## Si₃H₈* → SiH₃SiH₂* + SiH₃* on the (100) face of CoSi, Co/Si-terminated, with 1.9 Cp nm⁻² preadsorbed, in-plane cell area 1.56 nm²
harmonic transition-state theory on optB88-vdW//rev-vdW-DF2 results
remark: the same calculation in rev-vdW-DF2 missed its lab check on clean surfaces' barriers; an adsorbate has partly split; an adsorbed state may be short-lived; it may split as it lands
base-10 logarithm of the forward reaction rate constant in s⁻¹ at 200 °C: 9.4
base-10 logarithm of the forward reaction rate constant in s⁻¹ at 300 °C: 10.0
base-10 logarithm of the forward reaction rate constant in s⁻¹ at 400 °C: 10.5

## the gas-phase ion-pair formation e⁻ + PMe2(NEtMe) → PMe2⁻ + NEtMe⁺ (rearranged) + e⁻
PBE0-D3(BJ)//ωB97X-D3(BJ) results
remark: not checked against measurements
thermochemical onset at 0 K: 7.58 eV

## supported Re_3 cluster on NH₂- and NH-covered β-Si₃N₄(10-10) (4.5 and 4.5 per nm², respectively), lowest-energy non-flat-lying structure
r²SCAN+rVV10 results
remark: may include a change of the surface itself
shortest Re-Re distance in the cluster: 2.21 Å
nearest-neighbor distance to a surface N atom: 2.17 Å
cluster charge by Bader (QTAIM) partitioning: 0.01 e
total Hirshfeld spin moment of the cluster: 1.0 μB
binding energy of the cluster to the surface, relative to the free cluster in the same frozen geometry (positive if bound): 3.77 eV

## SiI₃CH₂CHCH₂(a) → CH₂CHCH₂(a) + SiI₃(a), CoSi₂(110), Co/Si termination
harmonic transition-state theory on RPBE//rev-vdW-DF2 results
base-10 logarithm of the forward reaction rate constant in s⁻¹ at 200 °C: 0.4
base-10 logarithm of the forward reaction rate constant in s⁻¹ at 300 °C: 2.8
base-10 logarithm of the forward reaction rate constant in s⁻¹ at 400 °C: 4.5
base-10 logarithm of the per-site reverse rate constant in s⁻¹ at 300 °C and unit coverages: -5.4
log10 of the reaction probability per gas-surface collision at 300 °C: -18.2